DFT-r2SCAN gives a Ga atom (bonded to 4 O; 2.80 Å from the defect) at interstitial H (charge +1; as a hydroxyl; nearest metals Ga at 2.4 Å, Ga at 2.6 Å, Ga at 2.8 Å, In at 3.1 Å and Zn at 3.1 Å) in amorphous mixed oxide of indium, gallium and zinc in the atomic proportions 2:1:1 (remark: not checked against measurements; a learned potential made the glass; without the cell's charged background, about 0.2 eV higher per unit of positive charge; with the core hole its sign may differ) a ΔE_B(Ga 1s, initial state) with respect to the pristine-film Ga average of 0.50 eV and an initial-state Ga 1s core-level shift (CLS) from the same atom's binding energy in the pristine structure of -0.06 eV.
rev-vdW-DF2 predicts that W(CO)₆ on unpassivated, bare Cu(100) (coverage 0.99 per nm², reacted: split into WC5O5 (on Cu) and CO (on Cu), 1 W-C bond opened) (remark: the same calculation in r2SCAN+rVV10 missed its lab check; other products may be lower) has an energy of reactive adsorption from the gas phase, negative for exothermic adsorption of -1.82 eV.
DFT-r2SCAN predicts that Al migration by the interstitial mechanism in zinc-blende InP (F-43m) (path: the lowest for long-range travel, charge +1) (remark: a rival form or path lies close; this method missed its lab check) has a lowest principal value of the elastic dipole difference, saddle point minus orientation-averaged ground state (positive = expansive) of -5.4 eV, an intermediate principal value of the saddle-point elastic dipole tensor relative to the orientation-averaged ground state (positive = expansive) of -5.4 eV and a highest principal value of the activation elastic dipole tensor (saddle point minus orientation-averaged ground state, positive for expansion) of 4.5 eV.
harmonic transition-state theory on rev-vdW-DF2 gives the reaction CCF* → CF* + C* on Ir(100) (remark: this method missed its lab check on barriers) a log₁₀ of the forward rate constant k_f (s⁻¹) at 200 °C of 2.9, a log₁₀ of the forward rate constant k_f (s⁻¹) at 300 °C of 4.7, a log₁₀ of the forward rate constant k_f (s⁻¹) at 400 °C of 6.0 and a log10(k_rev/s⁻¹) at 300 °C, per site at unit coverages of -2.8.
DD-r2SCAN gives Oᵢ-P(Si) in beta-silicon nitride (spin-polarized, total moment 1 μB at charge state -2 and 0 μB at charge state -3, not the lowest-energy structure but a metastable one at charge state -3) (remark: one charge is never the lowest (negative U); such values missed their lab check) a vertical optical ionization energy, electron to the conduction band, initial charge state -3 of 3.55 eV and a vertical luminescence energy for valence-band hole capture, initial defect charge -3 of 3.41 eV.
r2SCAN+rVV10//rev-vdW-DF2 gives Co(PF₃)₄* dissociation into Co(PF₃)₃* and PF₃* on Co(0001) (remark: the same calculation in rev-vdW-DF2 missed its lab check; its magnetic state may differ from rev-vdW-DF2's) a barrier height from the adsorbed reactant to the transition state of 0.74 eV.
rev-vdW-DF2//r2SCAN+rVV10 gives the etch step (*O)3Si(OCH3) + HF(g) → (*O)3SiF + CH3OH(g) (HF replacing OCH3) on (101) α-cristobalite SiO₂ bearing 4.9 OCH₃ groups per nm² (simulation box with 1.63 nm² in-plane area) (remark: not checked against measurements) a pre-reaction adsorption energy (negative = favorable) of -0.47 eV, a net energy change from isolated reactants to isolated products of -0.24 eV, a ΔE (separated reactants → adsorbed products) of -0.62 eV and an energy required to desorb the volatile reaction product of 0.37 eV.
DFT-r2SCAN predicts that TiN (Fm-3m) (under a constant hydrostatic pressure of 8 GPa, in tension along [111], other stresses relaxed, stress and strain counted from the hydrostatic state) (remark: past the first instability in r2SCAN) has a volume strain ε_V in tension at ε = 17.5% of 9.9 %.